When Ni2RuGa3 [No. 164] is calculated with DFT-LDA (remark: doubtful: it includes the strain energy of another functional's geometry), the formation energy referenced to the Pm-3m phases of RuGa and NiGa is 19.19 meV per atom.